Calculated properties

Task: estimate the r²SCAN, from the optical spectrum result for nickel carbide (space group R$\bar{3}$c, rhombohedral).
Answer: Drude plasma energy ħω_p 3.69 eV